{"compound": "(101) α-cristobalite SiO2 bearing 4.9 NH2 groups per nm²", "system": "etch step (*O)SiF3 + HF(g) + NH3(g) → *OH + NH3(g) + SiF4(g) (HF breaking the last Si-O back bond, with NH3 as the proton's relay; once the site has reacted with 2 HF), 1.63 nm² cell", "method": "HSE06-D3(BJ)//r2SCAN+rVV10 with a CCSD(T) cluster correction", "remark": "not checked against measurements; a better way to the gas may need less; the surface is metastable, as it has a lower form", "total desorption energy of the two gaseous products [eV]": 1.09}